Simulation summary

PBEsol predicts that a (11-20)-oriented surface of NaNbO3 (sodium niobate) (space group R3c) has a γ_surf of 1.05 J/m^2. r²SCAN gives Tb2PtSn (space group P21/m) a crystallographic density D_x of 10.40 g/cm³, an energy relative to competing phases of 9 meV atom⁻¹ and a N(E_F) of 0.31 per eV per atom. HSE06 gives Gd2FeN3 (space group Immm) a calculated minimum direct band gap of 1.38 eV. r²SCAN predicts that HfTi2N3 (space group Immm) has a B_0 of 280 GPa.